Q: What does CCSD(T)//ωB97X-D3(BJ) give for the homogeneous gas reaction in which CuCl oxidatively adds HCl to afford CuHCl2 (remark: the same calculation in ωB97M-V missed its lab check on transition metals' reaction enthalpies; a large T1 diagnostic; a species has a lower, rearranged form; a species is a high-lying triplet, not what would really form)?
A: The reaction enthalpy at 298 K is 194.3 kJ/mol.

Task: estimate the r2SCAN-D4//PBE0-D3(BJ) result for the gas-phase reaction AlH(CH3)Cl → AlHCl + CH3 (remark: not checked against measurements).
Answer: reaction enthalpy at 298 K 320.4 kJ/mol

Q: What does PW6B95-D3(BJ)//ωB97X-D3(BJ) give for the gas-phase reaction MoO2Br2 + SiF(OH)(OSiH3)2 → MoO(OSiF(OSiH3)2)(OH)Br2 (second reactant: a molecular model of a silanol beside a fluoride; surface modeled: silica) (remark: not checked against measurements)?
A: The reaction enthalpy at 298 K is -30.5 kJ/mol.

Q: What does PW6B95-D3(BJ)//ωB97X-D3(BJ) give for the gas-phase reaction Hf(CH3O)3Cp + cyclo[NHSiH2NHSiH2] → Hf(cyclo[NSiH2NHSiH2])(CH3O)2Cp + CH3OH (second reactant: a molecular model of a silazane ring of two Si; surface modeled: silicon nitride) (remark: not checked against measurements; a structure keeps a stray imaginary mode)?
A: The reaction enthalpy at 298 K is 33.3 kJ/mol.

Q: What does r2SCAN-D4//PBE0-D3(BJ) give for the gas-phase reaction SnCl2 + HF → SnFCl + HCl (remark: not checked against measurements)?
A: The reaction enthalpy at 298 K is 17.6 kJ/mol.

Q: What does CCSD(T)//ωB97X-D3(BJ) give for Co(CH2CHCH2)(CO)3 + Zn(C2H5)2 → Co(C2H5)(CO)3 + Zn(CH2CHCH2)(C2H5) (gas-phase ligand exchange) (remark: not checked against measurements; a large T1 diagnostic)?
A: The reaction enthalpy at 298 K is 84.1 kJ/mol.

Task: estimate the CCSD(T)//PBE0-D3(BJ) result for the gas-phase reaction Ti(C5Me5)(OMe)3 + NH3 → Ti(NH2)(OMe)3 + C5Me5H (remark: not checked against measurements).
Answer: reaction enthalpy at 298 K 85.7 kJ/mol

Q: What does ωB97M-V//PBE0-D3(BJ) give for the gas-phase reaction Hf(N(CH3)2)4 → Hf(N(CH3)2)3 + N(CH3)2 (remark: not checked against measurements)?
A: The reaction enthalpy at 298 K is 394.3 kJ/mol.